amorphous phase of In-Ga-Zn-O with 2:1:1 cation stoichiometry, Ga atom (neighbours O at 1.82, 1.83 and 1.90 Å; H at 1.59 Å; nearest metal Ga at 3.07 Å; 1.59 Å from the defect) at an O vacancy holding one H (charge -1; as H on metal; the missing O was bonded to 2 In and 1 Ga; nearest metals In at 1.9 Å, Ga at 2.1 Å, In at 2.3 Å, Zn at 2.7 Å and Zn at 3.2 Å) by HSE06 ΔSCF on r²SCAN geometries (remark: not checked against measurements; a learned potential made the glass; it may ionize in a larger cell; metals trap two of the electrons, and in HSE06 such forms are almost never as stable as charge +1; without the cell's charged background, about 0.2 eV higher per unit of positive charge) → ΔBE(Ga 2p) relative to the Ga mean in the defect-free film -0.35 eV
α-cristobalite SiO<sub>2</sub>(101) with a surface Si-H density of 4.9 nm⁻², reaction Si-H* + MoCl5 → Si-Cl* + MoHCl4, surface cell area 1.63 nm² by r²SCAN+rVV10 → Bader charge on the reacting Si atom in the transition state 3.25 e, Bader charge on the reacting H atom in the transition state -0.56 e, Bader charge on the reacting Mo atom in the transition state 2.05 e, Bader charge on the reacting Cl atom in the transition state -0.59 e
elementary step cyclo[C(CH<sub>2</sub>CH<sub>3</sub>)(SiH<sub>2</sub>)CHCHCHCH]* → cyclo[C(CH<sub>2</sub>CH<sub>3</sub>)(SiH)CHCHCHCH]* + H* on the Ni/Si-terminated NiSi(111) surface by harmonic transition-state theory on rev-vdW-DF2 (remark: this method missed its lab check on barriers; the surface itself rearranges; a lower path, on which other bonds change too, may exist; the barrier may be too low, as DFT didn't follow the whole path) → log10(k<sub>1</sub>/s⁻¹), forward step, T = 200 °C 10.7, log10(k<sub>1</sub>/s⁻¹), forward step, T = 300 °C 11.1, log10(k<sub>1</sub>/s⁻¹), forward step, T = 400 °C 11.4, log10 of the backward rate constant in site⁻¹ s⁻¹ at 300 °C and unit coverages 4.8
clean (0001) surface of ruthenium, reaction RuCp2 → C10H9Ru* + H* (by C-H scission; RuCp2 = bis(cyclopentadienyl)ruthenium) at a full inhibitor layer of acetic acid (bound by AcOH → C2H3O2* + ½ H2; 7.6 per nm²), surface cell area 1.57 nm² by r²SCAN+rVV10 (remark: not checked against measurements; from a constrained structure, not a true saddle; the inhibitors move aside, over an unknown barrier) → E<sub>TS</sub> − E(separated reactants) 5.96 eV, activation barrier from the adsorbed state 6.34 eV, change in transition-state energy on inhibition, inhibited minus uninhibited, most favourable site on each surface 8.04 eV